First-principles data

* oxygen vacancy near the a-HfO2/a-InGaZnO4 interface, 5.1 Å into the amorphous InGaZnO4 from interface 1, at a site bonded to 2 Ga + 1 In + 1 Zn, Fermi level at the VBM of amorphous InGaZnO4, against O2 molecules: HSE06 (remark: one site in one model; not checked against measurements) formation energy (charge +1) 1.87 eV, formation energy (charge 0) 4.09 eV
* chain-C6 adsorbed on Si-terminated NbSi2(10-12), chain-C6: a chain of bare carbon atoms: rev-vdW-DF2 (remark: this method missed its lab check) formation energy (against CH4(g) and H2(g)) 8.78 eV
* N on O's site in amorphous In-Ga-Zn oxide (In:Ga:Zn = 2:1:1), at an O site originally bonded to Zn at 1.92 Å, Zn at 2.02 Å, In at 2.09 Å, In at 2.15 Å, Fermi level at the conduction band minimum, against ½N2 and ½O2: HISS (remark: a learned potential made the glass; not checked against measurements, and a related check on crystals missed; one site in one model) formation energy (charge +1) 6.07 eV, formation energy (charge -1) 3.45 eV
* N on O's site in amorphous In-Ga-Zn oxide (In:Ga:Zn = 2:1:2), at an O site originally bonded to Zn at 1.88 Å, Ga at 2.07 Å, In at 2.16 Å, In at 2.34 Å, Fermi level at the conduction band minimum, against ½N2 and ½O2: HISS (remark: a learned potential made the glass; not checked against measurements, and a related check on crystals missed; one site in one model) formation energy (charge +1) 5.90 eV, formation energy (charge -1) 3.73 eV
* one N atom replacing one O atom in amorphous In-Ga-Zn oxide (In:Ga:Zn atomic ratio 4:1:1), at an O site originally bonded to In at 2.07 Å, In at 2.10 Å, In at 2.23 Å, Fermi level at the conduction band minimum, against ½N2 and ½O2: r2SCAN (remark: a learned potential made the glass; not checked against measurements, and a related check on crystals missed; a single hole may be bound too weakly; one site in one model) formation energy (charge 0) 4.69 eV
* Al(Me-amd)(CH3) adsorbed on Al-terminated RuAl(100), Me-amd: N,N'-dimethylacetamidinate: rev-vdW-DF2 (remark: this method missed its lab check) formation energy (against Al(s), CH4(g), NH3(g) and H2(g)) 2.75 eV
* interstitial Cl in non-crystalline In-Zn oxide of metal ratio In:Zn = 1:2, at a site where it rests at charge -1 as a chloride ion, with Cl bonded to In at 2.64 Å, Zn at 2.82 Å, In at 2.89 Å, Fermi level at the conduction band minimum, against ½Cl2: HSE06 (remark: a learned potential made the glass; not checked against measurements; one site in one model) formation energy (charge -1) -0.66 eV
* F on O's site in amorphous In-Ga oxide (In:Ga = 1:5), at an O site originally bonded to Ga at 1.91 Å, Ga at 2.06 Å, Ga at 2.07 Å, In at 2.33 Å, Fermi level at the conduction band minimum, against ½F2 and ½O2: HSE06 (relaxed in HSE06) (remark: a learned potential made the glass; not checked against measurements; one site in one model) formation energy (charge +1) -0.59 eV, formation energy (charge -1) 0.66 eV
* Mo(NH2)Br3 adsorbed on the Mo/N-terminated (001) surface of β-Mo2N: optB88-vdW//rev-vdW-DF2 (remark: the same calculation in rev-vdW-DF2 missed its lab check) formation energy (against Mo(s), HBr(g), NH3(g) and H2(g)) -6.50 eV
* IrH adsorbate on Ir(111): optB88-vdW//rev-vdW-DF2 (remark: the same calculation in rev-vdW-DF2 missed its lab check) formation energy (against Ir(s) and H2(g)) 1.21 eV
* O vacancy occupied by two H in amorphous In-Zn oxide with In:Zn = 1:5, mean over sites, Fermi level at the conduction band minimum, against ½O2 and ½H2: r2SCAN (remark: a learned potential made the glass; not checked against measurements) formation energy (charge +2) 2.04 eV, formation energy (charge 0) 3.49 eV
* SiN(CH3)2 adsorbed on Si/Ti-terminated Ti5Si3(0001): RPBE//rev-vdW-DF2 (remark: the same calculation in rev-vdW-DF2 missed its lab check; the program warned about an electronic state) formation energy (against CH4(g), NH3(g), SiH4(g) and H2(g)) 1.52 eV
* cyclo[C(C(C)(CH2))CHCHC(CH2)CHCH](ads) on Ru(0001): r²SCAN+rVV10//rev-vdW-DF2 (remark: the same calculation in rev-vdW-DF2 missed its lab check) formation energy (against CH4(g) and H2(g)) 8.77 eV
* CHCH(O)CHCHC adsorbed on W(110): rev-vdW-DF2 (remark: this method missed its lab check) formation energy (against CH4(g), H2O(g) and H2(g)) 3.13 eV
* O_i in a-In-Ga-Zn-O (In:Ga:Zn = 1:2:1), at a site where it rests at charge 0 as a peroxide ion, with O bonded to Ga at 1.91 Å, Ga at 2.11 Å, and O bonded to Ga at 1.95 Å, Zn at 2.03 Å, Fermi level at the conduction band minimum, against ½O2: r2SCAN (remark: a learned potential made the glass; not checked against measurements, and a related check on crystals missed; one site in one model) formation energy (charge 0) 0.62 eV
* N on O's site in amorphous InGaZnO4, at an O site originally bonded to Ga at 1.93 Å, Zn at 1.95 Å, Ga at 1.97 Å, Fermi level at the conduction band minimum, against ½N2 and ½O2: DD-PBE0 (remark: a learned potential made the glass; not checked against measurements, and a related check on crystals missed; one site in one model) formation energy (charge -1) 3.72 eV